At the transition-state theory on RPBE//r2SCAN+rVV10 level, the reaction Cl* + H* → HCl(g) (recombinative desorption; both atoms leave one Ge atom) with both atoms from the first of two neighbouring top atoms that aren't dimerised (GeH-Cl and GeH-H) on otherwise H-covered Si(001)-2×1 (2.36 nm² cell) (remark: r2SCAN+rVV10 missed its lab check on barriers) shows a log10(k/s⁻¹) at 400 °C of 2.3, a log10(k/s⁻¹) at 600 °C of 4.9, a log10(k/s⁻¹) at 800 °C of 6.6 and a log10(k/s⁻¹) at 1000 °C of 7.8.
At the transition-state theory on r2SCAN+rVV10 level, the reaction SiH2* → SiH* + H* (decomposition of an adsorbed fragment; the group's H moves to a surface Ge atom that is bonded to its site) bridging neighbouring atoms of two dimers in one row (Si and Si) on otherwise bare Si₀.₅Ge₀.₅(001)-2×1 surface, biaxially strained by −2.0% to match the in-plane lattice of Si (2.36 nm² cell) (remark: this method missed its lab check on barriers; one random arrangement of the alloy; the reference surface relaxed to a lower form) shows a log10(k/s⁻¹) at 400 °C of 4.9, a log10(k/s⁻¹) at 600 °C of 6.8, a log10(k/s⁻¹) at 800 °C of 8.0 and a log10(k/s⁻¹) at 1000 °C of 8.8.
At the transition-state theory on r2SCAN+rVV10 level, the reaction O-AlMe2* + H2O + H2O → O-AlMe(OH)* + CH4 + H2O (co-reactant's ligand exchange; following O-H* + AlMe3 → O-AlMe2* + CH4; the grafted Al is bonded to one O and one OH of the surface) on alpha-cristobalite SiO₂ (101) surface, single silanol coverage 4.9 /nm² (1.63 nm² cell) (remark: this method missed its lab check on barriers; other bonds change too) shows a base-10 logarithm of the rate constant (s⁻¹) at 100 °C, with the adsorbed state as the initial state of 5.2, a base-10 logarithm of the rate constant (s⁻¹) at 200 °C, with the adsorbed state as the initial state of 6.8, a base-10 logarithm of the rate constant (s⁻¹) at 300 °C, with the adsorbed state as the initial state of 7.9 and a base-10 logarithm of the rate constant (s⁻¹) at 400 °C, with the adsorbed state as the initial state of 8.6.